KC2N5H4O6 [P1] by LDA (remark: doubtful) => CBM effective mass 4.22 m_0
As2Cd2KRb [P-3m1, No. 164] by HSE => calculated band gap 0.4 eV
Zn3SSeTe [Pm], Sb substituting for Te (site 1 of 2), 1 in 4 by r²SCAN+D3(BJ) (remark: doubtful) => substitutional energy 1.6 eV
Au4Cu2Zn3 [C2/m, No. 12] by PET-MAD-S 1.6 (machine-learned potential) => average volume per atom 15 Å³ per atom
Br4Cs3F4Rb [Amm2, No. 38] by r²SCAN+D4 => E_form -2.1 eV per atom
AuRbS2Se [C2/c, No. 15] by HSE => average volume per atom 32 Å³ per atom
Pt2Te [P63/mmc, No. 194] by SevenNet-l3i5 (machine-learned potential) => average volume per atom 20 Å³ per atom
Ca2Mg3O6Sr [C2/m, No. 12] by rigid-ion Morse (force field) => G_Hill 62.73 GPa, Hill-averaged Young's modulus 160.2 GPa, maximum phonon frequency at Γ (simulation cell) 614.1 cm-1, alloy formation enthalpy from the C2/m parent compounds SrCa5O6 and SrMg5O6 46.66 meV atom⁻¹, Voigt-Reuss-Hill Poisson ratio ν_VRH 0.277, speed of sound (longitudinal, polycrystalline) 7.307 km/s
Bi2Cs2CuK3 [R3m, No. 160] by r²SCANh => calculated band gap 1.2 eV
S2Y [P-1, No. 2] by MS0 => average volume per atom 23 Å³ per atom
Al2Cu4ScTi [Fddd, No. 70], neutral copper monovacancy (V_Cu), pure-element reservoirs, 32-atom supercell by r²SCAN => formation energy 0.9 eV
CaSbSr [I4/mmm, No. 139] by r²SCAN+D3(BJ)+SOC (remark: doubtful: it includes the strain energy of another functional's geometry) => E_form -1.1 eV per atom